Simulation summary

According to MACE-MPA-0 (machine-learned potential), the neutral point defect Pt_i in platinum dibismuthide (PtBi2) (P-3m1, trigonal) (Bi-rich environment, 27 atoms per supercell) (remark: doubtful: it relaxed to a cell whose proportions differ from the given one's by over 8%) has a defect formation enthalpy ΔHf of 0.41 eV.

According to DFT-HSE06, the neutral point defect Vac_Si in AuCu4Si (C2/m, monoclinic) (24-site supercell, all Δμ = 0 relative to the elemental phases) (remark: doubtful: it includes the strain energy of another functional's geometry) has a defect formation enthalpy ΔHf of -0.14 eV.

According to DFT-PBEsol, the neutral point defect Vac_Ga (site 2 of 5) in Ga5Al3As6Sb2 (Pm, monoclinic) (32-site supercell, all Δμ = 0 relative to the elemental phases) has a defect formation enthalpy ΔHf of 2.74 eV.

At the DFT-HSE06 level, a neutral O vacancy (4-fold site) in Sr2Sc2O5 (C2/m) (36-atom cell, from the pure elements) shows a defect formation enthalpy ΔHf of 6.28 eV.

According to DFT-r2SCAN, the neutral point defect Pd_W in WPd2 (I4/mmm, tetragonal) (Pd-rich environment, 27 atoms per supercell) has a defect formation enthalpy ΔHf of -0.13 eV.

At the DFT-PBEsol level, the neutral point defect Vac_Zr (site 2 of 5) in Zr12In3Ga (P4/mmm, tetragonal) (32-site supercell, all Δμ = 0 relative to the elemental phases) shows a defect formation enthalpy ΔHf of 1.63 eV.

At the PET-OMat-S (machine-learned potential) level, the neutral point defect Va_C in Nb2V2CN3 (P3m1, trigonal) (32-site supercell, all Δμ = 0 relative to the elemental phases) shows a defect formation enthalpy ΔHf of 0.62 eV.

According to DFT-PBEsol, the neutral point defect Vac_Ir in SrIrGe3 (I4mm, tetragonal) (25-site supercell, all Δμ = 0 relative to the elemental phases) has a defect formation enthalpy ΔHf of 2.11 eV.